First-principles data

| Compound | Symmetry | Case | Method | Remark | Result |
|---|---|---|---|---|---|
| hydroxylated monoclinic HfO2(-111), with 2.3 terminal OH and 2.3 bridging OH per nm² | - | N atom (in C6H18HfN3; bonded to 2 C and Hf, and to Hf of the surface; one of 2 alike) of the adsorbed product of the step O-H* + HfCp(NMe2)3 → O-Hf(NMe2)3* + CpH, coverage 0.76 per nm² | r2SCAN ΔSCF on r2SCAN+rVV10 geometries | not checked against measurements; the product may have lower forms | N 1s CLS referenced to N bonded to 2 C and Hf in free CpHf(NMe2)3, average of 3 like atoms 0.21 eV; initial-state contribution to the N 1s core-level binding-energy shift relative to N bonded to 2 C and Hf in gaseous HfCp(NMe2)3, averaged over 3 such atoms 1.19 eV; final-state effect in the N 1s core-level binding energy shift with respect to N coordinated to 2 C and Hf in gas-phase (C5H5)Hf(NMe2)3, averaged over 3 such atoms -0.98 eV |
| hydroxylated monoclinic ZrO2(001), with 7.5 bridging OH per nm² | - | N atom (in C6H18HfN3; bonded to 2 C and Hf, and to Zr of the surface) of the adsorbed product of the step O-H* + Hf(NMe2)4 → O-Hf(NMe2)3* + HNMe2, coverage 0.93 per nm² | HSE06 ΔSCF on r2SCAN+rVV10 geometries | not checked against measurements; the product may have lower forms | N 1s XPS chemical shift vs. N bonded to 2 C and one Hf in gaseous tetrakis(dimethylamido)hafnium -0.08 eV |
| α-cristobalite SiO2(101) surface with 4.9 single silanol groups per nm² | - | N atom (in C4H11N2Sb; bonded to 2 C and Sb; accepting an H bond from O) of the adsorbed product of the step O-Sb(NMe2)2* + H → O-Sb(NMe2)(NMeCH2)* + H2 (earlier: Sb(NMe2)3 binds at O-H and loses NMe2 as HNMe2), adsorption density 0.61 nm⁻² | HSE06 ΔSCF on r2SCAN+rVV10 geometries | not checked against measurements; the product may have lower forms; less sure, as electrons probably drifted into a level that the hole pulls down | core-level N 1s binding-energy shift (relative to N bonded to 2 C and Sb in gaseous Sb(NMe2)3) 0.78 eV |
| bare Si(100), with buckled dimers (p(2×2)) | - | N atom (bonded to 2 C and Hf) of intact adsorbed HfCp(NMe2)3, coverage 0.85 per nm² | PBEsol ΔSCF on r2SCAN+rVV10 geometries | not checked against measurements; partly dissociated, with a bond stretched by over 18% | N 1s CLS referenced to N bonded to 2 C and Hf in free CpHf(NMe2)3, average of 3 like atoms 0.38 eV |
| Si3N4 on polar Al0.25Ga0.75N surfaces | - | N atom (bonded to 2 Al at 1.76 to 1.83 Å and 1 Ga at 1.89 Å; 2.8 Å from the defect's centre; 1.2 Å into the Al0.25Ga0.75N from the interface at the N face (000-1) of Al0.25Ga0.75N) at an N vacancy (charge +3; 3.3 Å into the Al0.25Ga0.75N from the interface at the N face (000-1) of Al0.25Ga0.75N) in a stack | HSE06 ΔSCF | atoms' shifts narrowly missed their lab check; one small model of the interface; not converged with the cell's size | N 1s core-level shift (CLS) from the mean binding energy inside the Al0.25Ga0.75N in the absence of the defect -0.11 eV |
| wurtzite GaN | #186 | F–Ca defect pair (F_i–Ca_Ga), charge -2, atom: N with 3 Ga at 1.86 to 1.92 Å and 1 Ca at 2.29 Å, 2.3 Å from the defect | r2SCAN ΔSCF | such values missed their lab check | N 1s XPS chemical shift relative to the defect-free host -1.96 eV; N 1s BE shift due to initial-state effects, relative to the perfect lattice -2.11 eV; final-state relaxation contribution to the N 1s BE shift from the perfect-lattice value 0.15 eV |
| Al0.25Ga0.75N coherently grown on (0001)-oriented GaN | - | N atom (bonded to 3 Ga at 1.86 to 2.02 Å and 1 Al at 1.91 Å; 3.2 Å from the defect's centre; 1.7 Å into the Al0.25Ga0.75N from the interface at the N face (000-1) of GaN) at an N vacancy (charge +3; 1.6 Å into the Al0.25Ga0.75N from the interface at the N face (000-1) of GaN) in a stack | r2SCAN ΔSCF on HSE06 geometries | atoms' shifts narrowly missed their lab check; one small model of the interface; the alloy is an ordered stand-in | ΔE_B(N 1s) relative to the same atom in the defect-free system 1.26 eV |
| bare (111)-oriented copper surface | - | N atom (bonded to 2 C and Zr, and to Cu of the surface; one of 3 alike) of intact adsorbed ZrCp(NMe2)3, adsorption density 0.67 nm⁻² | PBEsol ΔSCF on r2SCAN+rVV10 geometries | not checked against measurements | core-level N 1s binding-energy shift (relative to N bonded to 2 C and Zr in gaseous ZrCp(NMe2)3, a mean over 3 such atoms, after adding the adsorbate-free surface's work function) 0.51 eV |
| Si3N4/Si(111) interface | - | N atom (bonded to 1 H at 1.01 Å and 2 Si at 1.76 to 1.77 Å; 2.4 Å from the defect's centre; 1.2 Å into the amorphous Si3N4 from the interface) at an N vacancy (charge -1; 2.2 Å into the amorphous Si3N4 from the interface) in a stack | HSE06 ΔSCF | atoms' shifts narrowly missed their lab check; one small model of the interface | N 1s core-electron binding energy shift (ΔCEBE), zeroed at the interior average of the amorphous Si3N4 film without the defect 0.05 eV |
| Ge(100)-2×1 surface saturated with H–Ge–Ge–OH dimers, all oriented the same way within a row | - | N atom (in C8H25HfN4; bonded to 2 C and Hf; one of 2 alike) of reacted Hf(NMe2)4 (turned into C8H26HfN4O (with H2O from the slab, on Ge and O)), adsorption density 0.78 nm⁻² | HSE06 ΔSCF on r2SCAN+rVV10 geometries | not checked against measurements; other products may be lower | N 1s XPS chemical shift vs. N bonded to 2 C and one Hf in gaseous tetrakis(dimethylamido)hafnium -1.29 eV |
| wurtzite AlN | #186 | Sc–O defect pair (ScAl–ON), charge +1, atom: N with 3 Al at 1.87 to 1.88 Å and 1 Sc at 2.02 Å, 2.0 Å from the defect | r2SCAN ΔSCF | such values missed their lab check | N 1s XPS chemical shift relative to the defect-free host 0.17 eV; N 1s BE shift due to initial-state effects, relative to the perfect lattice 0.32 eV; final-state relaxation contribution to the N 1s BE shift from the perfect-lattice value -0.15 eV |
| hydroxylated hexagonal La2O3(0001) (10.0 OH/nm²) | - | N atom (in C4H13N2OZr; bonded to 2 C and Zr; accepting an H bond from O; one of 2 alike) of the adsorbed product of the step O-Zr(NMe2)3* + H2O → O-Zr(NMe2)2(OH)* + HNMe2 (earlier: Zr(NMe2)4 binds at O-H and loses NMe2 as HNMe2), adsorption density 0.83 nm⁻² | r2SCAN ΔSCF on r2SCAN+rVV10 geometries | not checked against measurements; one of several forms of this termination; the surface is metastable, as it has a lower form; the product may have lower forms; a little less sure, as it converged slowly | nitrogen 1s binding energy minus that of nitrogen bonded to 2 carbon atoms and one zirconium atom in gaseous Zr(NMe2)4 -1.97 eV; final-state effect in the N 1s core-level binding energy shift with respect to N coordinated to 2 C and Zr in gas-phase TDMAZ -0.78 eV |